First-principles data

- (10-10)-oriented Fe$_6$Al$_2$B surface (P-62m): r²SCAN surface energy per unit area 2.04 J/m²
- (011)-oriented Bi$_8$In$_3$Nb$_4$MoO$_{28}$ surface (P1): r²SCAN surface energy per unit area 0.75 J/m²
- (111)-oriented Cs$_{16}$IF$_{15}$ surface (Fm-3m): r²SCAN (remark: perhaps lowered by a distortion) surface energy per unit area 0.14 J/m²
- BiPdSe (P213), (211) surface: RPBE surface energy per unit area 0.40 J/m²
- calcium copper ruthenate (CaCu$_3$Ru$_4$O$_{12}$) (Im-3), (110)-oriented surface: PBEsol surface energy per unit area 1.46 J/m²
- (010)-oriented BaCd$_2$O$_3$ surface (Pmmn): r²SCAN surface energy per unit area 0.78 J/m²
- Pt3TlAs (P4/nmm), (201) surface: r2SCAN+rVV10 surface energy per unit area 0.90 J/m²
- Ta4GaB (P4/mcc), (112) surface: r²SCAN surface energy per unit area 3.01 J/m²
- (102)-oriented CdInBr$_3$ surface (Pnma): r2SCAN+rVV10 surface energy per unit area 0.22 J/m²
- (11-20)-oriented Sc$_3$Fe$_7$B$_2$ surface (R-3m): r²SCAN surface energy per unit area 2.44 J/m²
- (111)-oriented B2 ScPt surface (Pm-3m): r²SCAN surface energy per unit area 1.46 J/m²
- (10-10)-oriented Zr$_2$Ge surface (P-62m): r²SCAN surface energy per unit area 1.96 J/m²
- (0001)-oriented ilmenite-type NiMnO$_3$ surface: r²SCAN surface energy per unit area 1.03 J/m²
- BaZn11 (I41/amd), (110) surface: r²SCAN surface energy per unit area 1.00 J/m²
- (110)-oriented orthorhombic lithium thiogallate surface: r2SCAN+rVV10 surface energy per unit area 0.68 J/m²
- (100)-oriented Ni$_{13}$Ga$_9$ surface (C2/m), NM calculation: r²SCAN surface energy per unit area 1.88 J/m²
- CaMgO2 (Pmmn), (102) surface: r2SCAN+rVV10 surface energy per unit area 1.00 J/m²
- (110)-oriented CuHg$_2$InSe$_4$ surface (I-42m): r²SCAN surface energy per unit area 0.30 J/m²
- (10-14)-oriented Ti$_2$FeCoSb$_2$ surface (R3m): r²SCAN surface energy per unit area 1.77 J/m²
- LiRhIn2 (Fm-3m), (111) surface, another cut: PBEsol surface energy per unit area 1.01 J/m²
- Cd2OTe (I-42d), (110) surface: r²SCAN surface energy per unit area 0.44 J/m²
- (0001)-oriented InSnSe surface (R-3m): r2SCAN+rVV10 surface energy per unit area 0.13 J/m²
- (0001)-oriented LuNiP surface (P6$_3$/mmc), NM calculation: r²SCAN surface energy per unit area 2.07 J/m²
- (211)-oriented L12 ScIr$_3$ surface (Pm-3m): r2SCAN+rVV10 surface energy per unit area 2.90 J/m²